Simulation summary

OFR2 predicts that Pt5Ni4Cu (P4/mmm) has a density of states within about 0.4 eV of the Fermi energy of 1.233 states/eV per atom, an electron spin polarization in an energy window around E_F of -35.19 % and a largest on-site spin moment of 0.806 Bohr magnetons.
DFT-r2SCAN gives SrScPd2Al (I-4m2) a density of states within about 0.4 eV of the Fermi energy of 0.673 states/eV per atom.
r2SCAN+rVV10+SOC gives a neutral N vacancy (site 1 of 2) in Zr8Al2C3N3 (P-3m1) (48-atom cell) a density of states within about 0.4 eV of the Fermi energy of 0.311 states/eV per atom.
DFT-HSE06 predicts that an Ir dopant on a Pt site in Ru2PtGa4 (I4/mmm) (1 out of 4) has a density of states within about 0.4 eV of the Fermi energy of 0.235 states/eV per atom.
DFT-r2SCAN predicts that the neutral Ni vacancy (next to 4 Fe, 4 Ni and 4 Pt) in Fe2Pt2PdNi3 (P4mm) (32-site supercell) has a density of states within about 0.4 eV of the Fermi energy of 0.697 states/eV per atom, an electron spin polarization in an energy window around E_F of -54.20 %, a total spin moment per cell of 38.23 Bohr magnetons and a largest on-site spin moment of 3.360 Bohr magnetons.
optB88-vdW predicts that Hf2ZrN2 (R3m) has a density of states within about 0.4 eV of the Fermi energy of 0.611 states/eV per atom.
HISS predicts that CeYRh2P2 (Pc) has a density of states within about 0.4 eV of the Fermi energy of 0.433 states/eV per atom.
v2-sregTM gives a vanadium dopant on a Ti site in delta′-Ti2N (I41/amd) (5% V substitution) a density of states within about 0.4 eV of the Fermi energy of 0.498 states/eV per atom.
optB88-vdW predicts that Mo3Se3I (R-3) has a density of states within about 0.4 eV of the Fermi energy of 0.503 states/eV per atom.
DFT-r2SCAN gives the neutral B vacancy (10-fold site) in Mn6B2Si (Immm) (36-site supercell) a density of states within about 0.4 eV of the Fermi energy of 0.686 states/eV per atom, an electron spin polarization in an energy window around E_F of 15.84 %, a total spin moment per cell of 41.33 Bohr magnetons and a largest on-site spin moment of 2.100 Bohr magnetons.
r2SCAN+SOC gives AlB2-type NbB2 (P6/mmm) a density of states within about 0.4 eV of the Fermi energy of 0.316 states/eV per atom.
DFT-r2SCAN gives a Se dopant on a Te site in Pd2AgTe4 (I41/amd) (1 out of 16) a density of states within about 0.4 eV of the Fermi energy of 0.536 states/eV per atom.
OFR2 predicts that YPtAl (Pnma) has a density of states within about 0.4 eV of the Fermi energy of 0.545 states/eV per atom.
MGGAC predicts that hcp Al (P63/mmc) has a density of states within about 0.4 eV of the Fermi energy of 0.366 states/eV per atom.
DFT-r2SCAN gives Ni5Ga2Si (I4/mmm) (remark: doubtful: the average over energy may be far from the value at the Fermi level itself, and can even change the other way) a density of states within about 0.4 eV of the Fermi energy of 0.568 states/eV per atom.
DFT-HSE06 gives a neutral Ag-on-Pd antisite defect in CaPd2Ag4 (I4/mmm) (28-site supercell) a density of states within about 0.4 eV of the Fermi energy of 0.254 states/eV per atom.
DFT-HSE06 predicts that Co2NiPt7Pd2 (I4mm) has a density of states within about 0.4 eV of the Fermi energy of 0.551 states/eV per atom, an electron spin polarization in an energy window around E_F of -26.73 % and a largest on-site spin moment of 2.407 Bohr magnetons.
DFT-PBEsol gives a neutral Si-on-Cu antisite in Ca2Ni3CuSi2 (P3m1) (32-atom cell) a density of states within about 0.4 eV of the Fermi energy of 0.494 states/eV per atom.
DFT (LDA) predicts that a Fe dopant on a vanadium site in A15 V3Au (1 out of 24) has a density of states within about 0.4 eV of the Fermi energy of 1.377 states/eV per atom, an electron spin polarization in an energy window around E_F of -2.15 % and a largest on-site spin moment of 1.220 Bohr magnetons.
BEEF-vdW gives Y3Pt2Zn9 (C2/m) a density of states within about 0.4 eV of the Fermi energy of 0.486 states/eV per atom.
SCAN gives HfAuAl (P-6m2) (remark: doubtful) a density of states within about 0.4 eV of the Fermi energy of 0.464 states/eV per atom.
DFT-PBEsol gives a neutral In-on-Ti antisite defect in TiPd6In (P4/mmm) (32-site supercell) a density of states within about 0.4 eV of the Fermi energy of 0.590 states/eV per atom.
DFT-PBEsol predicts that a neutral Ta-on-Mo antisite (8-fold site) in Ta3WMo4 (P4/mmm) (32-atom cell) has a density of states within about 0.4 eV of the Fermi energy of 0.588 states/eV per atom.
DFT-r2SCAN predicts that Ru5Pt3 (C2/m) has a density of states within about 0.4 eV of the Fermi energy of 1.107 states/eV per atom.
r2SCAN+SOC gives Sr2CaAu2 (P4/mbm) a density of states within about 0.4 eV of the Fermi energy of 0.574 states/eV per atom.
DFT-PBEsol predicts that a Zn dopant on a Ni site in La6NiSn2 (Fm-3m) (1 out of 4) has a density of states within about 0.4 eV of the Fermi energy of 1.013 states/eV per atom.
DFT-r2SCAN gives Y4PdGa12 (Im-3m) a density of states within about 0.4 eV of the Fermi energy of 0.249 states/eV per atom.
LDA (VWN) predicts that LaSmRh4Si4 (Cmmm) has a density of states within about 0.4 eV of the Fermi energy of 1.276 states/eV per atom and an electron spin polarization in an energy window around E_F of 64.33 %.
DFT-HSE06 gives MnCoNi6 (C2/m) a density of states within about 0.4 eV of the Fermi energy of 0.278 states/eV per atom, an electron spin polarization in an energy window around E_F of -22.12 % and a largest on-site spin moment of 3.905 Bohr magnetons.
DFT-r2SCAN gives Pd7Al (Fm-3m) a density of states within about 0.4 eV of the Fermi energy of 1.110 states/eV per atom.
DFT (LDA) gives a S dopant on a Te site (site 3 of 3) in Y8Sb3Te4 (C2/m) (1 out of 8) a density of states within about 0.4 eV of the Fermi energy of 0.483 states/eV per atom.
DFT (LDA) predicts that a neutral Mo-on-Ta antisite defect in TaNb2W4Mo (Pmmm) (32-site supercell) has a density of states within about 0.4 eV of the Fermi energy of 0.515 states/eV per atom.